First-principles data

Calculations on (Zn, Ge) co-doped layered hexagonal GaN with 4.17% Zn and 4.17% Ge on the cation sites, layers held flat (stress-free, one quasi-random Ga44Zn2Ge2N48 cell) with r2SCAN+rVV10 yield a mean Ga charge state from Bader partitioning, positive for electron loss of 1.71 e, a mean Zn charge state from Bader partitioning, positive for electron loss of 1.14 e, a mean Ge charge state from Bader partitioning, positive for electron loss of 2.12 e and a mean N charge state from Bader partitioning, positive for electron loss of -1.70 e.
With r2SCAN+rVV10, we obtain for sphalerite-structure GaN:(Be,Zr) with 25 at.% Be and 25 at.% Zr relative to all cations (stress-free, one quasi-random Ga24Be12Zr12N48 cell) a mean Ga charge state from Bader partitioning, positive for electron loss of 1.60 e, a mean Zr charge state from Bader partitioning, positive for electron loss of 2.27 e, a mean Be charge state from Bader partitioning, positive for electron loss of 1.73 e and a mean N charge state from Bader partitioning, positive for electron loss of -1.80 e.